Simulation summary

compound  space group  case  functional  remark  result
FePdCu₂  No. 99  +2% [100] uniaxial strain, lateral dimensions fixed  r2SCAN  -  lowest optical-branch frequency at the BZ center (negative for an imaginary mode) 111.3 cm⁻¹
HfPdTe₄  No. 164  -  PBEsol  -  calculated band gap Eg 0.0 eV
Fe3Ir4Ga  P4/mmm  -  HSE06  -  calculated band gap Eg 0.0 eV
Rb₂CaCl₂I₂  No. 139  ε_biax = +2% in the (001) plane  r2SCAN  without LO-TO splitting  highest optical phonon frequency at Γ 239 cm⁻¹
CaBe  No. 51  -  r2SCAN  -  theoretical density 1.568 g/cc; average distance from each atom to its closest neighbor 2.512 Å; average distance d_avg from Be to the 12 nearest atoms 3.146 Å; average distance d_avg from Ca to the 12 nearest atoms 3.445 Å
Sn₂S₃Te  No. 6  -  r²SCAN+D3(BJ)  without LO-TO splitting  highest optical phonon frequency at Γ 314 cm⁻¹
LaIn₂SbTe₆  No. 6  -  r²SCAN+rVV10  -  mean atomic volume 37 Å^3/atom
LaMo2Si2C  P4/mmm  +2.4% uniaxial strain along [110]  PET-OMAD-S (machine-learned potential)  -  mean atomic volume 16 Å^3/atom
BaBTe3  P1  -  mBEEF  doubtful: it includes the strain energy of another functional's geometry  formation energy per atom -0.6 eV per atom
Pd8TeS  P-4  -  PBEsol  -  electronic density of states near the Fermi level (within about 0.4 eV) 0.525 states/eV per atom; GH 42.66 GPa; VRH Young's modulus 118.0 GPa; maximum zone-centre vibrational frequency of the computational cell 290.1 cm⁻¹; energy of mixing ΔE_mix (reference states: Pd₄S and Pd₄Te, both in space group P4̄21c) 2.312 meV atom⁻¹; Poisson's ratio (Voigt–Reuss–Hill average) 0.382
Si₂GeSn  No. 156  -  r2SCAN  -  mean atomic volume 24 Å^3/atom
HfCoNiSi₃  No. 160  at 6 GPa  PBEsol  without LO-TO splitting  highest optical phonon frequency at Γ 367 cm⁻¹
Sr₂Ir₃Ag  No. 166  -  PBEsol  -  resistivity–mean free path product in the basal plane 10.53 10⁻¹⁶ Ω m²; ρλ along the c-axis 35.40 10⁻¹⁶ Ω m²; Poisson's ratio (Voigt–Reuss–Hill average) 0.348; longitudinal sound velocity vl (polycrystalline) 3.960 km/s; transverse sound velocity vt of the polycrystalline aggregate 1.913 km/s; ΘD (elastic) 238.7 K
ottemannite tin sesquisulfide  -  ε_biax = -0.5% in the (001) plane  r²SCAN+rVV10  -  longest Sn–X distance (X = first-shell neighbor) 3.408 Å; (001) out-of-plane strain 0.556 %
Co₃PtAl₄  No. 146  -  PET-OMat-S (machine-learned potential)  -  formation energy per atom -0.6 eV per atom
HfZrAl4  F-43m  -  PET-MAD-S 1.6 (machine-learned potential)  without LO-TO splitting  highest optical phonon frequency at Γ 485 cm⁻¹
LuSbO4  I41/a  -  HISS  -  lowest optical-branch frequency at the BZ center (negative for an imaginary mode) 94.75 cm⁻¹
Ti₂Pb  No. 194  -  PBEsol  -  GH 52.53 GPa; VRH Young's modulus 136.9 GPa; elastic stiffness constant C11 195.1 GPa; elastic stiffness constant C12 109.0 GPa; elastic stiffness constant C13 45.59 GPa; elastic stiffness constant C33 251.8 GPa
arsenic sulfoiodide (AsSI)  No. 156  -  rev-vdW-DF2  -  mean atomic volume 27 Å^3/atom
Mg₂LaYZn₄In₂  No. 21  -  PBEsol  -  longitudinal sound velocity vl (polycrystalline) 4.318 km/s; transverse sound velocity vt of the polycrystalline aggregate 2.388 km/s; ΘD (elastic) 286.7 K
Ba₃B₂Ti₃O₁₂  No. 189  ε_biax = +1.6% in the (0001) plane  r2SCAN  -  (0001) out-of-plane strain -1.242 %
KAlH₂  No. 63  -  GW (G0W0 from HSE06)  -  calculated band gap Eg 2.7 eV
Cu₂InGaS₄  No. 82  [001], [110] shear strain component = +5.4%  PBEsol  without LO-TO splitting  highest optical phonon frequency at Γ 343 cm⁻¹
ZrWSe₄  No. 10  -  r²SCAN+rVV10  -  formation energy per atom -0.9 eV per atom
In₃As₂S  No. 164  -  SevenNet-l3i5 (machine-learned potential)  -  lowest optical-branch frequency at the BZ center (negative for an imaginary mode) 15.86 cm⁻¹
Cd₇S₄Te₃  No. 44  -  PET-MAD-S 1.6 (machine-learned potential)  -  mean atomic volume 29 Å^3/atom
NbNi₆Cd  No. 123  -  LDA  -  formation energy per atom -0.2 eV per atom
Pb₃SnS₄  No. 166  -  SCAN  -  mean atomic volume 26 Å^3/atom
BaFCl  No. 129  -  GW (G0W0 from HSE06)  -  calculated lowest direct bandgap 8.540 eV
LaAg2Al2  I4/mmm  +1.5% biaxial strain in the (110) plane  HSE06  -  electronic density of states near the Fermi level (within about 0.2 eV) 0.470 states/eV per atom; strain energy per atom 3.489 meV atom⁻¹; ⟨σ∥⟩ (tension positive) 1.614 GPa
Sc2SiO5  Cmc21  -  HSE06  without LO-TO splitting  highest optical phonon frequency at Γ 1032 cm⁻¹
ZrMo3S5Te3  P3m1  -  HSE06+D3(BJ)  -  elastic stiffness constant C13 17.31 GPa; elastic stiffness constant C33 94.70 GPa; elastic stiffness constant C44 27.31 GPa; largest local spin magnetic moment μ_spin 0.351 μ_B; Poisson's ratio (Voigt–Reuss–Hill average) 0.250